* surface-fluorinated α-Al2O3(0001) having 15.3 bridge-bonded F/nm² and then taking up 2.9 HF/nm², reaction HF(g) → HF(surface, split or whole), 1.37 nm^2 surface supercell: RPBE//r²SCAN+rVV10 (remark: not checked against measurements; a rebuilt layer, which a real surface needn't reach) mean reaction energy (from zero up to this coverage) -0.35 eV, mean reaction energy (from 1.5 per nm² up to this coverage) -0.32 eV